r2SCAN gives B on the Hf site in monoclinic HfO2 (q = +3, B displaced from the lattice site on relaxation, similar to a vacancy–interstitial complex) a distance from B to O (the 4th nearest O among the neighbors of B and of its starting site) of 2.08 Å, a stretching force constant between B and O (the 4th nearest O among the neighbors of B and of its starting site) of -2.8 eV/Å², a distance from B to O (the 5th nearest O among the neighbors of B and of its starting site) of 2.76 Å, a stretching force constant between B and O (the 5th nearest O among the neighbors of B and of its starting site) of 0.2 eV/Å², a distance from B to O (the 6th nearest O among the neighbors of B and of its starting site) of 2.91 Å and a stretching force constant between B and O (the 6th nearest O among the neighbors of B and of its starting site) of -0.1 eV/Å².